First-principles data

compound, space group, theory, remark, result
SrCa2P, "R-3m, #166", r2SCAN+rVV10, -, principal EFG component Vzz at the Sr site -0.94 ×10²¹ V/m²; EFG asymmetry (Sr) 0.00; size of the Sr NMR quadrupolar coupling CQ 6.96 MHz; maximum strontium nuclear quadrupole resonance (NQR) frequency 1.16 MHz; principal EFG component Vzz at the Ca site 0.81 ×10²¹ V/m²; EFG asymmetry (Ca) 0.00
K2CuVS4, "Fddd, #70", r2SCAN + spin-orbit coupling, "The undoped crystal's own electrons and holes change the coefficient by 10 μV/K or more up to 10¹⁸ per cm³ at 900 K, and the second set's often at heavier doping and lower temperature too. Those values hang on the gap, and on giving electrons and holes the same relaxation time. r2SCAN usually makes a gap too narrow. HSE06 gives these bands a gap of 2.29 eV", "σa/τ (undoped, 600 K) 2.7e-05 ×10¹⁸ per Ω m s; undoped conductivity σ along lattice vector b divided by scattering time τ at 600 K 9.8e-06 ×10¹⁸ per Ω m s; σc/τ (undoped, 600 K) 1.5e-06 ×10¹⁸ per Ω m s"